Computed values

crystal & system & theory & remark & result \\
\hline
amorphous InGaZnO$_{4}$ & O atom (bonded to 1 Ga and 2 Zn; 3.34 Å from the defect) at an O vacancy (charge +2; the missing O was bonded to 1 Ga and 2 Zn; nearest metals Zn at 2.3 Å, Zn at 3.0 Å, Ga at 3.4 Å, Zn at 3.5 Å and Ga at 3.6 Å) & DFT-r2SCAN & not checked against measurements; a learned potential made the glass; includes a lasting rearrangement of the glass; without the cell's charged background, about 0.2 eV higher per unit of positive charge; with the core hole its sign may differ & initial-state contribution to the O 1s binding energy shift from the average over O atoms in the defect-free film -0.26 eV; defect-induced initial-state shift in the O 1s binding energy of the same atom -0.28 eV \\
amorphous HfO$_{2}$ with 6.7 OH per 100 Å² of surface & reaction O-[C4H12NSi]* + HfCp2Me2 → O-Hf(C5H5)2Me* + [C4H12NSi]Me (HfCp2Me2 = bis(cyclopentadienyl)dimethylhafnium) at a full inhibitor layer of bis(dimethylamino)dimethylsilane (bound by SiMe2(NMe2)2 + H* → SiC4H12N* + C2H7N; 1.7 per nm²), supercell area of 1.19 nm² & ωB97M-V//r²SCAN+rVV10 & not checked against measurements; a higher saddle may lie on the way; from a constrained structure, not a true saddle; one patch of a glass that a learned potential made & transition-state level, with the zero of energy at the separated reactants 2.55 eV; activation barrier from the adsorbed state 3.31 eV \\
amorphous SiO$_{2}$ with 4.1 OH per 100 Å² of surface & reaction [C4H12NSi]* + Ru(dmbd)(CO)3 → [C4H12NSi]Ru(dmbd)(CO)2* + CO (Ru(dmbd)(CO)3 = tricarbonyl(2,3-dimethylbutadiene)ruthenium) at a full inhibitor layer of bis(dimethylamino)dimethylsilane (bound by SiMe2(NMe2)2 + H* → SiC4H12N* + C2H7N; 2.1 per nm²), less one molecule per cell,, cell footprint 1.45 nm², gas pressure set to 10 Pa & transition-state theory on rev-vdW-DF2//r²SCAN+rVV10 & not checked against measurements; a higher saddle may lie on the way; an unconfirmed saddle; one patch of a glass that a learned potential made; the reference layer relaxed to a lower form; the slab has a lower form; with estimated vibrations & log₁₀ of the net reaction rate per surface site (s⁻¹) at 150 °C, side reactions ignored -20.4; log₁₀ of the net reaction rate per surface site (s⁻¹) at 250 °C, side reactions ignored -17.2; log₁₀ of the net reaction rate per surface site (s⁻¹) at 350 °C, side reactions ignored -14.9 \\
*C$_{2}$H$_{5}$ → *CH$_{3}$CH + *H over Ru(10$\bar{1}$1) & - & harmonic transition-state theory on rev-vdW-DF2 & this method missed its lab check on barriers & log10(k$_{f}$/s⁻¹) at 200 °C 11.4; log10(k$_{f}$/s⁻¹) at 300 °C 11.7; log10(k$_{f}$/s⁻¹) at 400 °C 11.9; log10 of the site-normalized backward rate constant in s⁻¹ at unit coverages, 300 °C 6.1 \\
elementary reaction *Al(acac)Cl$_{2}$ → *Al(acac)Cl + *Cl over Al/Rh-terminated RhAl(110) & acac: acetylacetonate & rev-vdW-DF2 & - & Al-Cl bond length in the transition state (breaking bond) 2.31 Å; imaginary frequency of the transition state (magnitude, rigid slab) 56 cm^-1; q$_{ads}$(TS), net Bader charge -1.16 e; zero-point energy correction to the forward activation energy -0.02 eV \\
HCOOH* dissociation to HCOO* and H* on the PhEt-covered Mo(110) surface (1.7 PhEt/nm²) & 1.75 nm² cell, PhEt: ethylbenzene & optB88-vdW//rev-vdW-DF2 & the same calculation in rev-vdW-DF2 missed its lab check on clean surfaces' barriers; the search may have missed a lower arrangement of the layer; the clean surface's cell may differ in width & transition-state energy relative to that on the clean surface, both referenced to the gas phase -0.07 eV \\
H-terminated Si(100)-(2×1) (initially one H per dimer atom) with 0.8 H atoms per nm² replaced by F & recoil ejection of SiF from the surface, outward momentum normal to the surface imparted to the entire SiF moiety, attached via 3 Si–Si bonds with its Si lying 1.51 Å beneath the topmost atom, 1.18 nm² simulation cell, 0 K & DFT-r2SCAN & this method missed its lab check on differences between elements' cohesive energies & frozen-geometry removal energy E$_{rem}$ of neutral SiF 6.41 eV \\
diffusion of C along the Σ3 (112) symmetric tilt grain boundary with a [1$\bar{1}$0] tilt axis in bcc W & - & DFT-PBEsol & the same calculation in r2SCAN missed its lab check & E$_{m}$ of interstitial C along [1$\bar{1}$0] 2.48 eV; E$_{m}$ of interstitial C along [11$\bar{1}$] 2.71 eV \\